DFT results

At the r2SCAN level, Mn₃FeAl₄ [P4/mmm] shows an energy of the cheapest swap of two unlike atoms of -0.24 eV.
According to r2SCAN, ScNbN₂ [P6₃/mmc] (elements: metals) has an energy of the cheapest swap of two unlike atoms of 2.14 eV.
At the r2SCAN+U level, NaFe₃O₅ [Cmcm] (elements: metals) shows an energy of the cheapest swap of two unlike atoms of 1.45 eV.
At the r2SCAN level, BiSb₃Se₆ [R3m] (elements: metals) shows an energy of the cheapest swap of two unlike atoms of -0.13 eV.
According to r2SCAN, ErNi₆Ge₄ [P-6m2] has an energy of the cheapest swap of two unlike atoms of 1.80 eV.
According to r2SCAN+U, alpha-cobalt metavanadate has an energy of the cheapest swap of two unlike atoms of 2.21 eV.
According to HSE06, Cu₂ZnIn₂S₅ [C222₁] (elements: metals) has an energy of the cheapest swap of two unlike atoms of 0.28 eV.
According to r2SCAN, half-Heusler MnPtSb has an energy of the cheapest swap of two unlike atoms of 2.16 eV.
At the r2SCAN level, LiMgPd₂Al₂ [P-3m1] shows an energy of the cheapest swap of two unlike atoms of 0.13 eV.
At the r2SCAN level, Hf₃InN [Cmcm] shows an energy of the cheapest swap of two unlike atoms of 3.25 eV.
At the r2SCAN level, Heusler Rh₂MnGe shows an energy of the cheapest swap of two unlike atoms of 0.98 eV.
According to r2SCAN, BiGeTe₃ [R-3] (elements: metals) has an energy of the cheapest swap of two unlike atoms of 1.56 eV.
According to r2SCAN, MnIrSi [Pnma] has an energy of the cheapest swap of two unlike atoms of 1.72 eV.
At the r2SCAN level, kagome iron monostannide [P6/mmm] shows an energy of the cheapest swap of two unlike atoms of 2.03 eV.
According to r2SCAN, KCaAs [P4/nmm] (elements: metals) has an energy of the cheapest swap of two unlike atoms of 1.65 eV.
According to r2SCAN, TiTa₃Si₂ [Fmm2] has an energy of the cheapest swap of two unlike atoms of 0.00 eV.
According to r2SCAN+rVV10, Sr₃Zn₂Sb₄ [C2/m] (remark: another defect is cheaper) has an energy of the cheapest swap of two unlike atoms of 2.04 eV.
At the r2SCAN level, Ti₅Sn₃ [P6₃/mcm] shows an energy of the cheapest swap of two unlike atoms of 2.23 eV.
At the r2SCAN+rVV10 level, wurtz-stannite Li₂CdSnS₄ shows an energy of the cheapest swap of two unlike atoms of 0.28 eV.
According to r2SCAN+rVV10, HgCd₂Te₃ [Cc] has an energy of the cheapest swap of two unlike atoms of -0.01 eV.
At the r2SCAN level, VFe₄Co [P4/mmm] shows an energy of the cheapest swap of two unlike atoms of 0.08 eV.
According to r2SCAN, HgGa₄Sb₄Te [R3m] has an energy of the cheapest swap of two unlike atoms of 0.10 eV.
According to r2SCAN+rVV10, In₃SbSe₂ [I4/mmm] has an energy of the cheapest swap of two unlike atoms of 0.94 eV.
According to r2SCAN+rVV10, Cu₃SbTe₄ [I-42m] (remark: another defect is cheaper) has an energy of the cheapest swap of two unlike atoms of 1.23 eV.
At the r2SCAN level, Y₃Al₄ [Cmcm] (elements: metals) (remark: another defect is cheaper) shows an energy of the cheapest swap of two unlike atoms of 2.17 eV.
According to r2SCAN, Fe₂CoB₂ [Cmmm] (elements: metals) has an energy of the cheapest swap of two unlike atoms of 0.09 eV.
At the r2SCAN level, Ti₃Ge [I-4] shows an energy of the cheapest swap of two unlike atoms of 2.16 eV.
According to r2SCAN+rVV10, ordered ZnTe₀.₅S₀.₅ [Cm] has an energy of the cheapest swap of two unlike atoms of 4.52 eV.
At the r2SCAN level, WRu₃ [P6₃/mmc] shows an energy of the cheapest swap of two unlike atoms of 0.25 eV.
At the r2SCAN+rVV10 level, gamma-Sr₂GeSe₄ shows an energy of the cheapest swap of two unlike atoms of 2.72 eV.
At the r2SCAN+rVV10 level, Pd₂TlTe [P-6m2] (elements: metals) shows an energy of the cheapest swap of two unlike atoms of -0.41 eV.
According to r2SCAN, half-Heusler lithium zinc antimonide has an energy of the cheapest swap of two unlike atoms of 0.75 eV.